First-principles data

The (1 1 1) facet of Ga7Y2 [C2/m, #12] was studied in DFT-r2SCAN, where its surface energy γ equals 0.85 J/m².
The (1 1 0) facet of Cd2GeSiAs4 [I-4, #82] was studied in r2SCAN+rVV10, where its surface energy γ equals 0.74 J/m².
Within DFT-r2SCAN, the (11-21) facet of PdMnGe [P-62m, #189] is found to have a surface energy γ of 1.05 J/m².
Within DFT-r2SCAN, the (1 0 2) facet of CaNiN (calcium nickel nitride) [P42/mmc, #131] (no spin) is found to have a surface energy γ of 1.54 J/m².
The (1 0 0) facet of SiO2 (silica) [I-42d, #122] was studied in DFT-r2SCAN, where its surface energy γ equals 1.33 J/m². In experiments on SiO2 (phase not stated), the mean surface energy is 0.307 J/m² (silica).
The (01-18) surface of ZnAlSbTe [R3m] was studied in DFT-r2SCAN, where its surface energy γ equals 0.49 J/m².
Within r2SCAN+rVV10, the (1 1 4) facet of BeGeAs2 [I-42d, #122] (remark: may be polar) is found to have a surface energy γ of 1.18 J/m².
Within DFT-r2SCAN, the (10-11) facet of Sc3ZnN2 [P63/mmc, #194] is found to have a surface energy γ of 1.39 J/m².